monoclinic BaSrBiTaO₆ (Cm) by SevenNet-0 (machine-learned potential) -> lowest optical phonon frequency at Γ (imaginary shown as negative) -33.19 1/cm
orthorhombic Ni₂CuAl₃ (Cmmm) by HSE06 -> lowest optical phonon frequency at Γ (imaginary shown as negative) 77.88 1/cm
hexagonal AuIrO₂ (P6₃/mmc) by SevenNet-l3i5 (machine-learned potential) -> lowest optical phonon frequency at Γ (imaginary shown as negative) 35.62 1/cm
tetragonal NaH₄WNS₄ (I-4) by r2SCAN+D3(BJ) -> lowest optical phonon frequency at Γ (imaginary shown as negative) -95.05 1/cm
Sr3PdAs4 (Immm), +1.2% biaxial strain in the (001) plane by MACE-MPA-0 (machine-learned potential) -> lowest optical phonon frequency at Γ (imaginary shown as negative) 57.84 1/cm
cubic Hf₃Sn (Pm-3m), on the lattice of Ti3Sn by HISS -> lowest optical phonon frequency at Γ (imaginary shown as negative) 163.7 1/cm
La4Ru4Si3Ge (I4mm), at 1.5 GPa by HSE06 -> lowest optical phonon frequency at Γ (imaginary shown as negative) 89.72 1/cm
PtNi3Se6 (R3) by r²SCAN -> lowest optical phonon frequency at Γ (imaginary shown as negative) 105.1 1/cm
cubic TiAgCu₂ (Fm-3m) by PBEsol -> lowest optical phonon frequency at Γ (imaginary shown as negative) 154.8 1/cm
orthorhombic TiRh₂ (Cmmm), -0.5% biaxial strain in the (001) plane by PET-OMAD-S (machine-learned potential) -> lowest optical phonon frequency at Γ (imaginary shown as negative) 106.7 1/cm
orthorhombic In₃SbTe₂ (Immm), at 1 GPa by PBEsol -> lowest optical phonon frequency at Γ (imaginary shown as negative) 42.51 1/cm
tetragonal Rb₂MgCl₄ (I4/mmm) by r²SCAN -> lowest optical phonon frequency at Γ (imaginary shown as negative) 55.47 1/cm, one-third of the trace of the high-frequency dielectric tensor 2.481, mean long-wavelength refractive index 1.575, linear birefringence (e-ray index minus o-ray index) -0.011
trigonal Pb₂LaS₃ (P-3m1) by PBEsol -> lowest optical phonon frequency at Γ (imaginary shown as negative) 48.37 1/cm
tetragonal MgAg₂SiSe₄ (I-42m), +3% uniaxial strain along [001], other dimensions held by PET-MAD-S 1.6 (machine-learned potential) -> lowest optical phonon frequency at Γ (imaginary shown as negative) 47.33 1/cm
rutile SnO2 (P42/mnm), +1.2% shear strain between [001] and [110] by PET-MAD-S 1.6+D3(BJ) (machine-learned potential) -> lowest optical phonon frequency at Γ (imaginary shown as negative) 110.3 1/cm
hexagonal Al₂C (P6₃/mmc) by r2SCAN+D3(BJ) -> lowest optical phonon frequency at Γ (imaginary shown as negative) 86.24 1/cm
NbPt2 (Immm) by SOGGA11 -> lowest optical phonon frequency at Γ (imaginary shown as negative) 102.1 1/cm
cubic CaLaPdAg (F-43m) by PBEsol -> lowest optical phonon frequency at Γ (imaginary shown as negative) 51.48 1/cm, dimensionless electron–phonon coupling λ_el-ph 0.495, electron mean free path λ (300 K) 5.107 nm
ZnTa2O6 (Imm2) by MACE-MPA-0 (machine-learned potential) -> lowest optical phonon frequency at Γ (imaginary shown as negative) 74.29 1/cm
anti-Ruddlesden-Popper Ca₄Sb₂O (I4/mmm) by PBEsol -> lowest optical phonon frequency at Γ (imaginary shown as negative) 75.32 1/cm
monoclinic Ga₂BAlN₃Sb (Pm), on the lattice of Ga2BAlN3As by r²SCAN -> lowest optical phonon frequency at Γ (imaginary shown as negative) -82.26 1/cm
Zr8AgAuIn2 (C2/m) by r²SCAN -> lowest optical phonon frequency at Γ (imaginary shown as negative) 64.80 1/cm
trigonal BeMn₂O₈ (P-3m1) by r2SCAN+D3(BJ) -> lowest optical phonon frequency at Γ (imaginary shown as negative) -68.60 1/cm
cubic MnFe₇ (Fm-3m), on the lattice of MnNi7 by MEAM (force field) -> lowest optical phonon frequency at Γ (imaginary shown as negative) 105.9 1/cm